Computed values

| Crystal | Space group | System | Functional | DOS near E$_F$ (about ±0.4 eV) [states/eV per atom] |
|---|---|---|---|---|
| Ti4N2AsSb | P-6m2 | Ge substituting for As, 1 in 4 | OFR2 | 0.536 |